{"compound": "IrPt3", "space_group": "P4/mmm, no. 123", "system": "[100], [001] shear strain component = +3.6%", "method": "r2SCAN meta-GGA", "electronic density of states near the Fermi level (within about 0.2 eV) [states/eV per atom]": 1.575}
{"compound": "La2NiInSb4", "space_group": "P-4m2, no. 115", "method": "DFT (PBE)", "remark": "without LO-TO splitting", "highest-frequency Γ mode without LO–TO splitting [cm⁻¹]": 161}